Calculated properties

formula; symmetry; case; method; remark; result; lab value
cadmium iron telluride CdFeTe2; P-4m2; (001) in-plane biaxial strain of +1%; PBE; -; out-of-plane strain normal to (001) -1.364 %; -
Hf3Si3N8; Pm; -; PET-OMat-S (machine-learned potential); -; cell volume per atom 13.5 Å³/atom; -
strontium cobalt tungsten sulfide Sr2CoWS6; Fm-3m; -; PET-OMat-S (machine-learned potential); -; "C11 60.59 GPa; C12 62.31 GPa; C44 21.37 GPa"; -
SnCsClBr2; P4/mmm; -; LDA; -; formation energy -1.62 eV atom⁻¹; -
wurtzite GaN; P63mc; +4.5% biaxial strain in the (0001) plane; PBE; doubtful; "relative permittivity ε_r (electronic contribution, averaged over directions) 6.670; orientationally averaged refractive index in the long-wavelength limit 2.583"; "unstrained GaN (hexagonal, P63mc): electronic permittivity = 5.35 (298 K); unstrained GaN (wurtzite, P63mc): refractive index = 2.5"
tetragonal PbTiO3; P4mm; -; PBEsol0; -; theoretical E_g 3.90 eV; -
FeCo2Pd intermetallic; P4mm; (110)-plane biaxial strain: +3.6%, cell clamped out of plane; EAM (force field); -; "strain energy per atom 33.62 meV/atom; direction-averaged in-plane stress σ_ip (positive for tension) 11.25 GPa"; -
high-temperature clinoenstatite (MgSiO3); C2/c; -; PBEsol; -; directionally averaged hole effective mass (harmonic mean) 3.496 mₑ; -
magnesium lead selenide MgPbSe2; R3m; -; PBEsol; -; formation energy -0.71 eV atom⁻¹; -
vanadium niobium molybdenum oxide V2NbMoO8; Pm; -; PBEsol; -; "D(E) averaged from about 0.4 eV below to about 0.4 eV above E_F 0.528 states/eV per atom; spin polarization near E_F 45.28 %; highest spin moment of any atom 1.187 Bohr magnetons"; -
Bi5SbSe9; -; 2D sheet; optB88-vdW; -; electron affinity (EA) 5.16 eV; -
HfZr2O6; C2; -; PBE; -; CBM effective mass 0.63 mₑ; -
SrTiO3; Amm2; -; GW (G0W0 from PBE); -; theoretical E_g (direct) 4.038 eV; SrTiO3 (cubic perovskite): smallest direct gap = 3.75 eV (298 K, Gamma-Gamma)
layered hexagonal ScN; -; -; HSE03; -; theoretical E_g 1.30 eV; ScN (Fm-3m): band gap = 0.9 eV
Co4CdB4Pb; Cmmm; -; PET-OMat-S (machine-learned potential); -; formation energy 0.02 eV atom⁻¹; -
Cu2SSe; P3m1; at 10 GPa; PBEsol; -; cell volume per atom 16.3 Å³/atom; -